Relaxed structures from a DFT study of these cases:
- an O vacancy with added NH near the interface of amorphous ZrO2 on amorphous Al2O3
- an O vacancy near the interface of amorphous ZrO2 on amorphous Al2O3

They can include metastable forms and reference structures, such as a clean host or a free molecule. Learned potentials proposed many of the starting structures, and made any amorphous part.

A periodic cell (Al52HNO157Zr40, charge +1, net moment 1 μB), relaxed in r2SCAN:
251
Lattice="11 0 0 0 11 0 0 0 23.5601" pbc="T T T"
O 0.702 4.498 0.127
Zr 0.021 6.544 0.15
Al 3.28 7.122 0.065
Zr 4.615 2.258 0.417
Zr 1.111 9.453 0.361
O 9.608 3.086 0.506
O 3.722 5.399 0.537
O 7.075 7.23 0.511
O 2.313 0.139 0.559
Zr 8.12 1.797 0.81
Zr 4.472 9.976 1.009
O 10.094 8.268 1.053
Zr 8.043 8.878 1.068
O 1.662 7.541 1.258
O 4.375 7.764 1.394
O 8.571 10.933 1.431
O 7.45 4.965 1.583
O 0.845 1.92 1.653
O 6.301 9.785 1.743
Zr 5.361 5.783 1.854
O 4.344 1.079 1.985
O 5.005 3.674 1.989
Zr 0.002 3.784 2.146
O 10.231 5.843 2.11
O 0.781 9.787 2.381
O 6.974 1.641 2.604
O 3.352 9.867 2.69
Zr 2.081 0.576 2.752
O 1.635 4.293 3.035
Zr 10.684 8.012 3.05
O 8.502 8.939 3.125
Zr 2.998 7.924 3.222
Zr 8.296 5.333 3.389
O 3.962 6.142 3.362
O 6.667 6.696 3.363
Zr 7.406 10.78 3.371
Zr 5.17 2.398 3.585
O 9.492 3.567 3.566
O 1.304 7.003 3.878
O 3.313 1.55 4.129
O 6.953 3.935 4.223
O 9.001 0.667 4.303
O 0.958 0.737 4.442
O 9.416 6.945 4.387
O 6.105 9.628 4.499
Zr 2.635 5.02 4.57
O 4.388 3.925 4.678
Zr 7.473 7.948 4.881
O 10.986 8.937 4.939
Zr 8.36 2.499 5.036
O 3.462 8.422 5.132
O 6.42 1.516 5.188
Zr 10.431 10.781 5.531
O 1.799 3.407 5.614
O 7.534 5.993 5.713
O 8.6 9.485 5.741
Zr 2.321 1.42 5.952
Zr 5.813 4.786 5.952
Zr 10.868 7.146 6.087
O 1.568 5.923 6.161
Zr 4.776 9.47 6.159
O 10.09 2.004 6.282
O 10.171 5.161 6.289
O 4.12 0.445 6.398
O 4.145 5.942 6.413
O 7.71 3.456 6.726
O 6.484 8.332 6.672
O 1.296 10.853 6.749
O 4.864 3.312 7.182
Zr 0.729 4.11 7.185
Zr 5.809 1.476 7.351
O 7.826 0.802 7.536
O 1.096 8.096 7.458
Zr 8.488 5.237 7.555
Zr 7.827 9.689 7.599
O 9.952 10.476 7.613
Zr 2.865 6.902 7.651
O 9.409 7.282 7.704
O 1.642 2.326 7.91
O 6.426 5.367 7.951
O 3.768 8.749 7.975
O 5.851 10.409 7.959
Zr 9.568 1.616 8.231
O 10.023 3.739 8.443
Zr 0.785 9.889 8.448
O 1.537 5.435 8.54
Zr 5.126 4.282 9.002
O 4.176 1.119 9.098
O 6.285 2.494 9.123
O 4.062 6.095 9.379
O 0.045 0.778 9.523
O 8.398 9.263 9.514
Zr 4.35 10.073 9.516
O 8.585 5.572 9.608
O 2.255 10.528 9.726
Zr 2.203 1.797 9.825
O 3.267 3.659 9.788
Zr 9.517 7.434 9.907
O 8.944 2.15 10.115
O 0.074 8.755 10.062
O 5.789 8.5 10.188
O 2.248 7.403 10.328
Zr 2.116 5.303 10.481
O 0.868 3.631 10.638
Zr 9.625 4.023 10.608
Zr 5.441 1.846 10.84
O 5.824 10.92 10.829
O 5.66 4.033 11.04
Zr 4.362 7.324 11.027
O 10.71 6.03 11.071
Zr 7.312 9.586 11.235
H 6.759 6.158 11.265
O 3.626 9.182 11.415
Zr 10.191 0.823 11.451
O 3.6 1.657 11.495
O 8.51 7.817 11.618
Zr 1.534 8.947 11.62
O 1.246 1.378 11.808
O 8.22 0.339 11.95
N 6.269 6.614 12.046
O 8.312 4.382 12.175
O 3.277 5.91 12.189
O 10.18 2.699 12.266
O 10.913 10.075 12.332
Al 0.886 3.135 12.388
Al 6.642 4.022 12.444
O 6.408 2.245 12.842
Al 10.829 6.257 12.853
Al 2.703 1.195 12.954
O 1.161 7.453 13.032
O 0.724 4.764 13.186
Al 7.654 7.302 13.189
O 7.053 9.067 13.207
O 2.095 10.442 13.425
Al 8.142 1.34 13.498
O 2.208 2.869 13.574
O 9.19 6.285 13.694
O 4.237 0.636 13.812
Al 2.811 6.572 13.808
O 9.811 0.738 13.883
O 6.681 4.667 14.066
O 3.595 8.189 14.105
Al 0.305 10.666 14.082
Al 8.491 4.594 14.204
Al 5.587 1.576 14.351
O 8.629 2.826 14.448
Al 3.587 10.004 14.43
O 6.989 0.512 14.624
O 4.427 5.895 14.644
Al 1.533 4.069 14.846
Al 6.868 9.746 14.832
O 6.82 7.279 14.927
O 0.845 1.183 15.098
Al 10.215 2.117 15.101
O 1.984 5.81 15.24
Al 4.949 7.562 15.184
Al 5.44 4.665 15.317
O 5.207 9.494 15.417
O 10.8 9.634 15.417
O 5.226 2.869 15.512
O 10.809 3.848 15.46
O 8.208 9.215 15.848
O 3.048 10.763 15.95
O 8.444 5.205 15.99
Al 8.195 7.358 16.14
Al 2.181 1.31 16.241
O 2.374 3.171 16.178
O 9.965 7.094 16.409
O 9.623 1.229 16.512
Al 10.238 5.193 16.622
Al 9.33 10.427 16.565
Al 0.058 8.456 16.705
O 4.339 7.382 16.843
Al 2.26 6.24 16.987
O 5.863 4.899 17.067
Al 4.344 10.311 17.174
O 5.274 0.763 17.333
Al 5.492 2.433 17.292
O 1.633 7.912 17.333
O 7.238 2.848 17.521
Al 7.649 4.645 17.517
O 0.716 5.495 17.529
O 7.347 7.18 17.702
Al 8.494 1.657 17.764
O 10.346 9.694 17.833
O 8.019 10.976 17.826
O 2.474 1.526 17.944
Al 2.53 3.37 17.966
Al 5.604 7.646 18.019
O 9.578 4.362 18.114
O 3.192 5.173 18.064
O 5.55 9.377 18.206
O 2.981 10.065 18.394
O 4.399 3.158 18.573
Al 4.899 4.981 18.637
Al 2.138 8.649 18.872
Al 6.919 10.214 18.927
O 1.154 3.536 19.131
Al 0.142 5.04 19.216
O 9.109 2.059 19.334
O 7.605 5.109 19.253
O 5.302 6.587 19.367
Al 10.685 10.369 19.439
Al 2.668 0.493 19.455
Al 8.002 6.944 19.473
O 0.842 0.626 19.748
O 9.734 6.839 19.656
O 7.665 8.824 19.729
Al 8.804 3.837 19.787
O 0.685 8.978 19.841
O 1.125 6.235 20.15
O 3.053 7.909 20.153
O 6.683 0.422 20.274
Al 0.977 2.301 20.388
O 5.332 4.427 20.444
O 2.731 1.992 20.474
Al 3.96 3.205 20.574
Al 0.006 7.541 20.595
O 9.43 10.78 20.578
Al 8.243 1.277 20.726
O 10.252 4.239 20.736
O 3.736 10.625 20.759
Al 2.687 6.302 20.993
O 7.831 3.047 21.077
Al 5.694 6.072 21.183
O 7.256 6.93 21.195
O 2.968 4.519 21.334
Al 5.258 0.284 21.444
Al 7.228 8.669 21.433
Al 3.95 8.87 21.378
O 5.05 2.219 21.589
O 5.647 9.355 21.713
Al 6.356 3.458 21.845
O 4.306 6.947 21.938
O 0.414 2.394 22.09
O 0.045 8.062 22.298
Al 9.499 10.615 22.328
O 8.428 0.994 22.497
Al 10.322 3.843 22.541
O 6.335 5.061 22.61
O 1.931 6.343 22.643
O 8.386 9.274 22.612
O 9.39 5.492 22.934
O 3.089 8.917 23.028
Al 2.466 4.538 23.103
O 0.033 10.948 23.08
O 5.097 0.359 23.222
O 2.732 2.766 23.425
Al 1.248 1.519 23.478
O 6.566 2.701 23.504
Al 7.724 5.69 23.507

A periodic cell (Al52HNO157Zr40, charge +2), relaxed in r2SCAN:
251
Lattice="11 0 0 0 11 0 0 0 23.5601" pbc="T T T"
O 0.71 4.506 0.106
Zr 0.015 6.532 0.178
Zr 1.121 9.468 0.308
Zr 4.609 2.234 0.429
O 2.322 0.142 0.51
O 9.604 3.08 0.501
O 3.828 5.362 0.509
O 6.957 7.18 0.527
Zr 8.105 1.793 0.802
O 9.884 8.155 1.013
Zr 7.933 8.85 1.044
Zr 4.412 9.993 1.029
O 4.314 7.735 1.436
O 8.491 10.907 1.403
O 1.377 7.624 1.453
O 0.833 1.909 1.625
O 7.447 4.938 1.577
O 6.218 9.757 1.786
Zr 5.393 5.735 1.901
O 4.334 1.025 2
O 4.995 3.63 2.033
Zr 10.979 3.764 2.134
O 10.194 5.745 2.092
O 0.582 9.937 2.257
O 6.972 1.644 2.612
O 3.184 9.813 2.658
Zr 2.001 0.579 2.75
Zr 10.64 8.142 2.929
O 1.643 4.27 2.999
O 8.473 8.952 3.116
Zr 2.963 7.86 3.224
Zr 8.339 5.322 3.361
O 3.943 6.087 3.375
O 6.684 6.66 3.39
Zr 7.381 10.765 3.353
Zr 5.159 2.337 3.605
O 9.506 3.539 3.588
O 1.21 6.999 3.953
O 3.248 1.58 4.104
O 6.971 3.934 4.232
O 8.979 0.619 4.309
O 9.44 6.959 4.331
O 0.941 0.713 4.482
Zr 2.676 4.875 4.545
O 6.124 9.589 4.509
O 4.419 3.866 4.724
O 10.999 9.023 4.823
Zr 7.503 7.934 4.891
Zr 8.335 2.465 5.015
O 3.441 8.37 5.105
O 6.43 1.488 5.194
O 1.746 3.349 5.625
Zr 10.388 10.777 5.577
O 7.58 5.974 5.751
Zr 0.132 7.129 5.767
O 8.614 9.429 5.827
Zr 2.317 1.379 5.967
Zr 5.845 4.755 5.982
O 1.716 5.843 6.133
Zr 4.779 9.415 6.139
O 4.154 0.38 6.264
O 10.037 1.953 6.301
O 10.236 5.357 6.392
O 4.25 5.938 6.477
O 7.76 3.455 6.722
O 6.48 8.279 6.675
O 1.288 10.837 6.806
O 4.889 3.235 7.165
Zr 0.737 4.13 7.223
Zr 5.775 1.367 7.384
O 1.022 8.018 7.388
Zr 8.492 5.225 7.512
O 7.802 0.723 7.624
Zr 2.9 6.867 7.666
Zr 7.83 9.551 7.693
O 9.936 10.416 7.667
O 1.56 2.348 7.932
O 3.682 8.752 7.943
O 5.817 10.331 7.943
O 6.443 5.269 8.019
O 9.023 7.402 8.013
Zr 9.541 1.581 8.254
Zr 0.759 9.797 8.448
O 9.994 3.804 8.461
O 1.571 5.43 8.55
O 3.921 0.994 8.835
Zr 5.069 4.153 8.991
O 6.138 2.353 9.218
O 4.088 6.036 9.376
O 0.02 0.746 9.54
Zr 4.277 10.075 9.492
O 8.385 5.461 9.685
Zr 2.222 1.739 9.78
O 3.226 3.635 9.817
O 8.435 9.422 9.773
O 2.17 10.397 9.844
H 7.447 5.607 9.861
Zr 9.396 7.514 9.949
O 5.766 8.546 10.05
O 8.917 2.156 10.121
O 0.026 8.685 10.076
O 2.3 7.409 10.269
Zr 2.171 5.32 10.491
O 0.831 3.727 10.661
Zr 9.666 3.962 10.68
O 5.741 10.962 10.76
O 5.73 4.092 11.021
Zr 4.468 7.312 10.973
O 10.521 6.104 11.085
Zr 5.64 1.928 11.155
Zr 7.141 9.664 11.288
O 7.777 7.47 11.444
Zr 10.158 0.776 11.468
O 3.715 1.63 11.45
O 3.696 9.126 11.455
Zr 1.582 8.956 11.587
O 1.29 1.408 11.767
O 8.15 0.399 11.959
N 6.505 6.73 11.972
O 8.381 4.436 12.222
Al 6.681 4.846 12.241
O 3.376 5.95 12.184
O 10.199 2.671 12.257
O 10.914 10.05 12.325
Al 0.908 3.139 12.374
Al 2.752 1.224 12.913
Al 10.808 6.277 12.853
O 6.458 2.182 12.987
O 1.187 7.425 12.977
O 0.694 4.776 13.168
O 7.237 9.129 13.288
Al 7.586 7.357 13.387
O 2.109 10.467 13.385
Al 8.106 1.379 13.543
O 2.244 2.905 13.539
O 9.159 6.42 13.689
O 4.246 0.661 13.845
Al 2.823 6.601 13.8
O 9.809 0.743 13.862
O 6.678 4.762 14.01
Al 0.317 10.68 14.076
Al 8.462 4.574 14.183
O 3.549 8.221 14.162
Al 3.569 10.03 14.434
Al 5.605 1.57 14.456
O 8.658 2.842 14.482
O 4.44 5.945 14.646
O 7.03 0.521 14.747
Al 1.55 4.08 14.84
Al 6.9 9.773 14.924
O 6.783 7.332 15.023
O 0.861 1.206 15.063
Al 10.234 2.13 15.099
O 1.993 5.82 15.23
Al 4.903 7.607 15.234
Al 5.463 4.7 15.295
O 5.207 9.513 15.418
O 10.817 9.652 15.418
O 5.243 2.925 15.531
O 10.835 3.861 15.463
O 8.236 9.206 15.919
O 8.446 5.23 15.972
O 3.017 10.753 15.958
Al 2.18 1.317 16.234
O 2.383 3.173 16.168
Al 8.222 7.362 16.193
O 9.988 7.1 16.422
O 9.66 1.245 16.52
Al 10.25 5.197 16.62
Al 9.355 10.449 16.582
Al 0.071 8.472 16.708
O 4.322 7.412 16.888
Al 2.257 6.253 16.987
O 5.873 4.934 17.062
O 5.257 0.791 17.241
Al 4.338 10.325 17.169
Al 5.497 2.46 17.294
O 1.639 7.925 17.343
O 7.244 2.87 17.538
Al 7.654 4.674 17.523
O 0.716 5.516 17.546
O 7.362 7.168 17.732
O 8.033 0.009 17.825
Al 8.516 1.688 17.757
O 10.367 9.707 17.843
O 2.453 1.533 17.941
Al 2.523 3.378 17.959
Al 5.618 7.661 18.037
O 9.564 4.376 18.103
O 3.186 5.181 18.059
O 5.57 9.402 18.193
O 2.998 10.078 18.413
O 4.388 3.162 18.559
Al 4.888 4.988 18.619
Al 2.144 8.662 18.879
Al 6.943 10.228 18.919
O 1.146 3.558 19.127
Al 0.137 5.067 19.232
O 9.135 2.061 19.335
O 7.612 5.118 19.276
O 5.304 6.588 19.366
Al 2.652 0.513 19.457
Al 8.034 6.945 19.481
Al 10.685 10.375 19.452
O 9.766 6.837 19.662
O 7.69 8.834 19.707
O 0.833 0.636 19.757
Al 8.802 3.833 19.785
O 0.693 8.987 19.859
O 1.12 6.228 20.223
O 3.046 7.914 20.173
O 6.681 0.432 20.263
Al 0.955 2.32 20.378
O 5.32 4.416 20.422
O 2.714 2.015 20.47
Al 3.946 3.219 20.58
Al 0.017 7.557 20.623
O 9.421 10.771 20.587
Al 8.25 1.275 20.716
O 10.245 4.238 20.735
O 3.714 10.652 20.777
Al 2.69 6.311 21.024
O 7.823 3.03 21.063
Al 5.745 6.05 21.135
O 7.278 6.951 21.188
Al 5.257 0.296 21.441
O 2.966 4.538 21.363
Al 7.221 8.686 21.396
Al 3.949 8.909 21.355
O 5.032 2.217 21.596
O 5.644 9.37 21.668
Al 6.353 3.439 21.833
O 4.37 6.94 21.904
O 0.408 2.399 22.085
O 0.082 8.078 22.332
Al 9.469 10.607 22.341
O 8.414 0.996 22.493
Al 10.319 3.848 22.535
O 6.377 5.045 22.555
O 8.339 9.275 22.612
O 2.008 6.396 22.744
O 9.384 5.497 22.934
O 3.132 8.886 23.043
Al 2.487 4.543 23.13
O 0.021 10.943 23.058
O 5.099 0.342 23.229
O 2.736 2.77 23.441
Al 1.251 1.524 23.453
O 6.547 2.701 23.51
Al 7.714 5.684 23.5
Al 3.508 7.081 23.52

A periodic cell (Al52HNO157Zr40, charge +3, net moment 1 μB), relaxed in r2SCAN:
251
Lattice="11 0 0 0 11 0 0 0 23.5601" pbc="T T T"
O 0.734 4.491 0.146
Al 3.311 7.117 0.066
Zr 0.053 6.534 0.172
Zr 4.621 2.264 0.435
Zr 1.126 9.44 0.369
O 9.628 3.071 0.526
O 3.764 5.385 0.521
O 7.112 7.217 0.517
O 2.328 0.12 0.581
Zr 8.129 1.787 0.834
Zr 4.479 9.968 1.017
O 10.118 8.262 1.066
Zr 8.059 8.875 1.061
O 1.7 7.527 1.254
O 4.393 7.753 1.402
O 8.587 10.927 1.449
O 7.456 4.934 1.601
O 0.878 1.911 1.668
O 6.314 9.785 1.738
Zr 5.358 5.767 1.88
O 4.312 1.094 2.01
O 5.005 3.667 2.017
O 10.243 5.832 2.126
Zr 0.02 3.765 2.169
O 0.813 9.759 2.41
O 6.961 1.615 2.619
O 3.381 9.852 2.712
Zr 2.088 0.543 2.769
O 1.647 4.268 3.069
Zr 10.669 7.994 3.068
O 8.498 8.913 3.125
Zr 2.985 7.911 3.213
Zr 8.299 5.297 3.397
O 3.952 6.127 3.371
O 6.667 6.662 3.382
Zr 7.403 10.751 3.386
Zr 5.167 2.377 3.602
O 9.492 3.548 3.582
O 1.292 6.994 3.874
O 3.344 1.454 4.213
O 8.993 0.67 4.298
O 6.942 3.91 4.252
O 0.928 0.76 4.449
O 9.39 6.92 4.408
O 6.074 9.574 4.491
Zr 2.633 5.027 4.596
O 4.368 3.893 4.702
Zr 7.459 7.906 4.878
Zr 8.341 2.486 5.049
O 10.949 8.923 4.962
O 6.406 1.46 5.206
O 3.435 8.364 5.154
Zr 10.402 10.772 5.527
O 1.773 3.415 5.646
O 8.544 9.507 5.722
O 7.485 5.967 5.772
Zr 2.239 1.434 5.959
Zr 5.777 4.741 6.002
Zr 10.822 7.143 6.112
Zr 4.791 9.382 6.139
O 1.518 5.919 6.173
O 10.049 2.006 6.296
O 10.102 5.16 6.307
O 4.068 0.428 6.413
O 4.098 5.895 6.429
O 6.47 8.27 6.671
O 7.659 3.413 6.764
O 1.271 10.842 6.761
O 4.838 3.252 7.209
Zr 0.651 4.127 7.177
Zr 5.81 1.44 7.354
O 1.076 8.09 7.475
O 7.81 0.781 7.617
Zr 8.415 5.233 7.589
Zr 7.81 9.663 7.594
O 9.924 10.464 7.6
Zr 2.828 6.87 7.661
O 9.368 7.299 7.715
O 1.446 2.311 7.916
O 5.822 10.357 7.881
O 6.364 5.266 8.037
O 3.785 8.684 7.998
Zr 9.55 1.618 8.249
Zr 0.731 9.871 8.445
O 9.945 3.763 8.466
O 3.95 1.005 8.641
O 1.456 5.452 8.555
Zr 5.042 4.148 9.069
O 6.139 2.335 9.232
O 4.007 6.008 9.409
O 8.397 9.263 9.517
Zr 4.29 10.047 9.479
O 10.968 0.746 9.568
O 8.55 5.61 9.649
O 2.2 10.494 9.744
Zr 2.127 1.784 9.759
O 3.132 3.614 9.775
Zr 9.516 7.452 9.922
O 8.895 2.177 10.142
O 0.085 8.732 10.084
O 2.273 7.412 10.318
O 5.823 8.386 10.284
Zr 2.047 5.298 10.474
O 5.864 10.877 10.531
O 0.779 3.649 10.617
Zr 9.593 4.053 10.601
Zr 4.31 7.274 11.021
Zr 5.738 1.769 11.121
O 5.514 3.887 11.093
O 10.707 6.028 11.087
H 6.869 6.424 11.13
Zr 7.283 9.572 11.207
O 3.753 1.444 11.267
O 3.637 9.174 11.385
Zr 10.117 0.869 11.492
Zr 1.534 8.995 11.604
O 1.283 1.429 11.748
O 8.589 7.905 11.661
O 8.059 0.462 11.96
N 6.487 6.302 12.073
O 8.207 4.41 12.207
O 3.272 5.916 12.2
O 10.161 2.752 12.289
O 10.915 10.14 12.321
Al 0.895 3.145 12.368
Al 6.44 4.42 12.453
Al 2.791 1.202 12.808
Al 10.833 6.267 12.866
O 6.434 2.357 13.001
O 1.163 7.474 13.02
O 0.758 4.771 13.185
Al 7.683 7.332 13.168
O 6.987 9.073 13.181
O 2.126 10.489 13.386
O 2.285 2.873 13.498
Al 8.103 1.418 13.56
O 4.321 0.639 13.693
O 9.197 6.278 13.707
Al 2.78 6.61 13.807
O 9.789 0.773 13.861
O 3.61 8.211 14.087
Al 0.32 10.721 14.068
O 6.637 4.637 14.201
Al 8.431 4.606 14.216
Al 5.584 1.598 14.412
Al 3.622 10.039 14.389
O 8.654 2.869 14.5
O 4.397 5.89 14.633
O 6.986 0.53 14.687
Al 1.551 4.092 14.817
Al 6.868 9.752 14.821
O 6.828 7.305 14.915
O 0.845 1.238 15.069
Al 10.227 2.158 15.111
O 1.956 5.846 15.243
Al 4.952 7.561 15.168
Al 5.343 4.631 15.364
O 5.21 9.51 15.427
O 10.832 9.684 15.41
O 10.834 3.887 15.489
O 5.151 2.821 15.617
O 8.233 9.232 15.813
O 3.138 10.873 15.898
O 8.466 5.225 16.012
Al 8.204 7.395 16.123
Al 2.196 1.364 16.199
O 2.383 3.217 16.156
O 9.979 7.136 16.386
O 9.637 1.255 16.515
Al 10.257 5.276 16.582
Al 9.342 10.448 16.554
Al 0.079 8.499 16.695
O 4.338 7.36 16.824
Al 2.249 6.264 16.984
O 5.832 4.923 17.085
Al 4.356 10.309 17.169
O 1.639 7.932 17.332
Al 5.472 2.384 17.371
Al 7.578 4.627 17.434
O 5.329 0.712 17.536
O 7.224 2.85 17.523
O 0.69 5.531 17.561
O 7.372 7.194 17.699
Al 8.485 1.649 17.754
O 10.352 9.713 17.831
O 8.015 10.979 17.793
O 2.48 1.556 17.909
Al 2.501 3.387 17.96
Al 5.606 7.622 17.998
O 3.161 5.179 18.056
O 9.561 4.426 18.179
O 5.532 9.335 18.2
O 2.97 10.088 18.35
O 4.382 3.176 18.591
Al 4.848 4.988 18.633
Al 2.158 8.668 18.872
Al 6.855 10.277 18.88
O 1.12 3.551 19.126
O 7.776 5.105 19.178
O 9.121 2.049 19.32
Al 0.178 5.103 19.273
O 5.322 6.562 19.346
Al 2.689 0.514 19.427
Al 8.079 7.097 19.433
Al 10.706 10.392 19.436
O 0.866 0.649 19.73
O 9.793 6.874 19.655
O 7.692 8.91 19.699
Al 8.874 3.77 19.845
O 0.714 9.008 19.848
O 3.096 7.928 20.137
O 1.172 6.272 20.173
O 6.691 0.445 20.273
O 2.758 2.018 20.443
Al 1.004 2.308 20.397
O 5.439 4.423 20.402
Al 4.011 3.206 20.56
Al 0.055 7.58 20.624
O 9.467 10.803 20.596
Al 8.259 1.252 20.738
O 3.756 10.643 20.735
O 10.286 4.263 20.765
Al 2.742 6.326 21.003
O 7.866 3.036 21.093
O 7.282 6.965 21.1
Al 5.737 6.081 21.178
O 3.046 4.539 21.309
Al 7.25 8.707 21.405
Al 3.973 8.894 21.372
Al 5.269 0.302 21.451
O 5.079 2.233 21.594
O 5.668 9.377 21.708
Al 6.394 3.455 21.87
O 4.345 6.954 21.927
O 0.435 2.394 22.095
O 0.095 8.073 22.325
Al 9.521 10.622 22.348
O 8.426 0.984 22.514
Al 10.354 3.839 22.578
O 6.402 5.078 22.583
O 1.965 6.327 22.643
O 8.414 9.267 22.601
O 9.42 5.486 22.956
O 3.114 8.914 23.024
Al 2.497 4.534 23.091
O 0.053 10.953 23.102
O 5.088 0.368 23.233
O 2.75 2.759 23.404
Al 1.265 1.508 23.491
O 6.577 2.71 23.526
Al 7.76 5.67 23.547
